At the hybrid DFT (HSE06) level, Mg2OsH6 (Fm-3m) shows a computed lowest direct bandgap of 4.70 eV.
At the DFT (r2SCAN) level, YPd3B (Pm-3m) shows a density of 8.77 g/cm³, a decomposition energy ΔE_d (compound minus competing phases) of 146 meV/atom and a D(E_F) of 0.48 per eV per atom.
According to PBEsol, Reuss's bound at 300 K, LuMn2B6 (Immm) has a PBEsol-calculated K_Reuss at room temperature of 230.8 GPa.
At the r2SCAN+rVV10 level, HfTa2Te2 (I4mm) shows an enthalpy of formation of -0.46 eV per atom.
At the DFT (r2SCAN) level, Th2GeN2Se2 (R-3m) shows a computed lowest direct bandgap of 2.05 eV and a computed fundamental gap including spin–orbit effects of 1.85 eV.
At the HSE06+D3 level, ordered TeI0.5Cl0.5 (C2/m) shows a computed lowest direct bandgap of 1.40 eV and a density of 5.52 g/cm³.
According to r2SCAN+rVV10, ThNBr (P4/nmm) has a magnetic moment of 0.00 μB/atom.
At the DFT (r2SCAN) level, Na2PdTe2 (Cmc21) shows a volume per atom of 27.5 Å³ per atom.